First-principles data

- monoclinic Sr₂YNbO₆ [P2₁/c], free holes: HSE06 + SOC (remark: The holes are so heavy that they may hop rather than move in bands, which the calculation assumes) S at carrier concentration 1e+18 cm⁻³ and T = 300 K 810 μV/K, S at carrier concentration 1e+19 cm⁻³ and T = 300 K 612 μV/K, S at carrier concentration 1e+20 cm⁻³ and T = 300 K 413 μV/K, S at carrier concentration 1e+21 cm⁻³ and T = 300 K 214 μV/K